First-principles data

gas-phase reaction Zn(C2H5)(hfac) → Zn(hfac) + C2H5, hfac: hexafluoroacetylacetonate / RPBE//PBE0-D3(BJ) (remark: not checked against measurements) / reaction enthalpy at 298 K: 247.1 kJ/mol
gas-phase reaction SiBr2Cl2 → SiBr2Cl + Cl / RPBE//PBE0-D3(BJ) (remark: not checked against measurements) / reaction enthalpy at 298 K: 393.6 kJ/mol
the gas-phase reaction La(OtBu)3 + H2O → La(OH)(OtBu)2 + tBuOH / r²SCAN-D4//PBE0-D3(BJ) (remark: not checked against measurements) / reaction enthalpy at 298 K: 10.3 kJ/mol
the gas-phase reaction Hdmpd → CH3C(CH3)CHCCH2 + CH3, Hdmpd: 2,4-dimethyl-1,3-pentadiene, dmpd: 2,4-dimethylpentadienyl / r²SCAN+rVV10//PBE0-D3(BJ) / reaction enthalpy at 298 K: 320.7 kJ/mol
gas-phase reaction GeH3(SiH3) → GeH2 + SiH4 / ωB97M-V//PBE0-D3(BJ) (remark: not checked against measurements) / reaction enthalpy at 298 K: 154.7 kJ/mol / Gibbs energy of reaction at 298 K and 1 bar: 115 kJ/mol / Gibbs energy of reaction at 500 K and 1 bar: 88 kJ/mol / Gibbs energy of reaction at 700 K and 1 bar: 63 kJ/mol
the gas-phase reaction MoOF4 + Si(OCH3)(OSiH3)3 → MoO(OSi(OSiH3)3)F3 + CH3F, second reactant: a molecular model of a methoxy group; surface modeled: silica / ωB97M-V//ωB97X-D3(BJ) (remark: not checked against measurements; the new group bends back onto the metal, which a surface may not allow) / reaction enthalpy at 298 K: -11.2 kJ/mol / Gibbs energy of reaction at 100 °C and 1 bar: 5.3 kJ/mol / Gibbs energy of reaction at 200 °C and 1 bar: 9.0 kJ/mol / Gibbs energy of reaction at 300 °C and 1 bar: 12.6 kJ/mol / Gibbs energy of reaction at 400 °C and 1 bar: 16.2 kJ/mol
the gas-phase ligand exchange WH2Cp2 + Al(CH3)3 → WH(CH3)Cp2 + AlH(CH3)2 / PBE0-D3(BJ)//ωB97X-D3(BJ) (remark: not checked against measurements) / reaction enthalpy at 298 K: 80.0 kJ/mol
gas-phase reaction Al(Me-amd)I2 → AlI2 + Me-amd, Me-amd: N,N'-dimethylacetamidinate / CCSD(T)//PBE0-D3(BJ) (remark: not checked against measurements; the program warned about an electronic state) / reaction enthalpy at 298 K: 521.4 kJ/mol
gas-phase reaction CH2CHCHCO → CH2CHCH + CO / ωB97M-V//PBE0-D3(BJ) (remark: not checked against measurements; a species has a lower, rearranged form) / reaction enthalpy at 298 K: 274.4 kJ/mol
gas-phase reaction Lu(OEt)3 → LuH(OEt)2 + MeCHO / r²SCAN-D4//PBE0-D3(BJ) (remark: not checked against measurements) / reaction enthalpy at 298 K: 232.8 kJ/mol
gas-phase proton-transfer reaction In(CH$_{3}$)$_{3}$ + N$_{2}$H$_{4}$ → In(NH$_{2}$NH)(CH$_{3}$)$_{2}$ + CH$_{4}$ / r²SCAN-D4//ωB97X-D3(BJ) / reaction enthalpy at 298 K: -50.8 kJ/mol
gas-phase reaction SiCl3(StBu) → SiCl3(SH) + Me2C=CH2 / PBE0-D3(BJ) (remark: not checked against measurements) / reaction enthalpy at 298 K: 86.4 kJ/mol / reaction entropy at 298 K and 1 bar: 189 J/(mol K)
gas-phase reaction CF2CCHCCF → CF2CCCCF + H / PBE0-D3(BJ) / reaction enthalpy at 298 K: 323.1 kJ/mol / reaction entropy at 298 K and 1 bar: 120 J/(mol K)
gas-phase proton-transfer reaction Ga(CH$_{3}$)$_{3}$ + H$_{2}$O$_{2}$ → Ga(CH$_{3}$)$_{2}$(OOH) + CH$_{4}$ / ωB97M-V//ωB97X-D3(BJ) / reaction enthalpy at 298 K: -94.2 kJ/mol / Gibbs energy of reaction at 100 °C and 1 bar: -90.5 kJ/mol / Gibbs energy of reaction at 200 °C and 1 bar: -89.5 kJ/mol / Gibbs energy of reaction at 300 °C and 1 bar: -88.4 kJ/mol / Gibbs energy of reaction at 400 °C and 1 bar: -87.3 kJ/mol
the gas-phase reaction Sn(NEtMe)4 + NH3 → Sn(NH2)(NEtMe)3 + HNEtMe / r²SCAN-D4//PBE0-D3(BJ) (remark: not checked against measurements) / reaction enthalpy at 298 K: -3.9 kJ/mol
gas-phase oxidative addition Ru(cymene) + NH3 → RuH(cymene)(NH2), cymene: p-cymene / PW6B95-D3(BJ)//ωB97X-D3(BJ) (ωB97X-V for some structures) (remark: the same calculation in ωB97M-V missed its lab check on transition metals' reaction enthalpies) / reaction enthalpy at 298 K: -164.6 kJ/mol
gas-phase reaction Ni(Me-amd)2 + H2O → Ni(OH)(Me-amd) + HMe-amd, Me-amd: N,N'-dimethylacetamidinato / r²SCAN-D4//PBE0-D3(BJ) (remark: not checked against measurements) / reaction enthalpy at 298 K: 72.8 kJ/mol
the gas-phase reaction In(iPr-fmd)3 + NH3 → In(NH2)(iPr-fmd)2 + HiPr-fmd, iPr-fmd: N,N'-diisopropylformamidinato / ωB97M(2)//PBE0-D3(BJ) (remark: not checked against measurements) / reaction enthalpy at 298 K: 84.5 kJ/mol
formation of RhHCl2(PF3) from RhCl(PF3) and HCl by gas-phase oxidative addition / PBE0-D3(BJ)//ωB97X-D3(BJ) (remark: the same calculation in ωB97M-V missed its lab check on transition metals' reaction enthalpies) / reaction enthalpy at 298 K: -117.1 kJ/mol
gas-phase reaction Ti(NMe2)3(O2CH) → TiH(NMe2)3 + CO2 / PBE0-D3(BJ) (remark: not checked against measurements) / reaction enthalpy at 298 K: 156.0 kJ/mol / reaction entropy at 298 K and 1 bar: 145 J/(mol K)
abstraction reaction TaCl$_{5}$ + SiH$_{3}$ → TaCl$_{4}$ + SiH$_{3}$Cl in the gas phase / CCSD(T)//ωB97X-D3(BJ) (remark: the same calculation in ωB97M-V missed its lab check on transition metals' reaction enthalpies; strong spin-orbit coupling is left out) / reaction enthalpy at 298 K: -100.1 kJ/mol
gas-phase reaction MoCl4(PMe3)2 + NH3 → MoCl3(NH2)(PMe3)2 + HCl / ωB97M(2)//PBE0-D3(BJ) (remark: not checked against measurements) / reaction enthalpy at 298 K: 41.5 kJ/mol
gas-phase reaction Mo(NMe2)4 + HF → MoF(NMe2)3 + HNMe2 / PBE0-D3(BJ) (remark: not checked against measurements) / reaction enthalpy at 298 K: -41.4 kJ/mol / reaction entropy at 298 K and 1 bar: 44 J/(mol K)
gas-phase reaction HfI4 + Si(OSiH3)3 → HfI3 + SiI(OSiH3)3, second reactant: a molecular model of an E′ centre, which is a threefold Si with an unpaired electron; surface modeled: silica / ωB97M-V//ωB97X-D3(BJ) (remark: not checked against measurements; strong spin-orbit coupling is left out) / reaction enthalpy at 298 K: -9.2 kJ/mol / Gibbs energy of reaction at 100 °C and 1 bar: -8.8 kJ/mol / Gibbs energy of reaction at 200 °C and 1 bar: -9.6 kJ/mol / Gibbs energy of reaction at 300 °C and 1 bar: -10.6 kJ/mol / Gibbs energy of reaction at 400 °C and 1 bar: -11.8 kJ/mol
formation of Pt(SiH2Cl)Cl3(CO)2 from PtCl2(CO)2 and SiH2Cl2 by gas-phase oxidative addition / PBE0-D3(BJ)//ωB97X-D3(BJ) (remark: the same calculation in ωB97M-V missed its lab check on transition metals' reaction enthalpies) / reaction enthalpy at 298 K: 128.1 kJ/mol
gas-phase oxidative addition Rh(EtCp)(CO) + HCl → RhH(EtCp)Cl(CO) / PBE0-D3(BJ)//ωB97X-D3(BJ) (remark: the same calculation in ωB97M-V missed its lab check on transition metals' reaction enthalpies) / reaction enthalpy at 298 K: -166.4 kJ/mol
gas-phase reaction Mo(CH2CHCH2)4 → Mo(CH2CHCH2)2(CH2CHCH) + CH3CHCH2 / RPBE//PBE0-D3(BJ) (remark: not checked against measurements) / reaction enthalpy at 298 K: 54.6 kJ/mol
the gas-phase silylation TiCl4 + Si2Cl6 → Ti(SiCl3)Cl3 + SiCl4 / PW6B95-D3(BJ)//ωB97X-D3(BJ) (remark: not checked against measurements) / reaction enthalpy at 298 K: 62.7 kJ/mol
gas-phase reaction Al(CH3O)I2 → Al(CH3O)I + I / ωB97M-V//PBE0-D3(BJ) (remark: not checked against measurements) / reaction enthalpy at 298 K: 329.2 kJ/mol
the gas-phase reaction Al(iPr-amd)I2 → Al(CH3)I2 + CH3CH(CH3)NC(CH3)NCHCH3, iPr-amd: N,N'-diisopropylacetamidinate / ωB97M-V//PBE0-D3(BJ) (remark: not checked against measurements) / reaction enthalpy at 298 K: 289.1 kJ/mol
gas-phase reaction As(OEt)3 + NH3 → As(NH2)(OEt)2 + EtOH / ωB97M-V//PBE0-D3(BJ) (remark: not checked against measurements) / reaction enthalpy at 298 K: 28.2 kJ/mol / Gibbs energy of reaction at 298 K and 1 bar: 22 kJ/mol / Gibbs energy of reaction at 500 K and 1 bar: 15 kJ/mol / Gibbs energy of reaction at 700 K and 1 bar: 7 kJ/mol
silyl-transfer reaction MoCl$_{5}$ + Si$_{2}$H$_{6}$ → Mo(SiH$_{3}$)Cl$_{4}$ + SiH$_{3}$Cl in the gas phase / CCSD(T)//ωB97X-D3(BJ) (remark: not checked against measurements) / reaction enthalpy at 298 K: -58.1 kJ/mol